[r²SCAN] β-O3Te, under uniaxial strain of +1% in the [0001] direction: ε(0) = 13
[r²SCAN+D4] BaMgTe2 (Cm): ε(0) = 15
[r²SCAN] orthorhombic AgK2Sb (Cmcm), uniaxial ε_[100] = -2.25%, ε⊥ = 0: ε(0) = 10
[r²SCAN+D4] orthorhombic O2Si (Ibam): ε(0) = 4; vs experiment: O2Si (amorphous, fused quartz): static permittivity = 3.9 (at 1 MHz)
[r²SCAN+D3(BJ)-ATM] SrCa3O4 (Pm-3m), +2% biaxial strain in the (001) plane: ε(0) = 22
[r²SCAN] monoclinic In5O9Y (Cm): ε(0) = 20
[r²SCAN] CaZrSi2O7 (C2): ε(0) = 11
[PBEsol] monoclinic GeS4Sc2 (C2/m) (remark: doubtful): ε(0) = 49
[PBEsol] FrBe2BO3F2 (R32), +2% biaxial strain in the (0001) plane, other dimensions held: ε(0) = 6
[r²SCAN] SrLaAgSe3 (Cmcm): ε(0) = 16
[PBEsol] monoclinic LiNb3O8 (Cm), under 2 GPa: ε(0) = 28; vs experiment: LiNb3O8 (P21/c) at ambient pressure: static permittivity = 34 (ceramic, at microwave frequency)
[PBEsol] monoclinic Br2ClInSr (P21/m): ε(0) = 12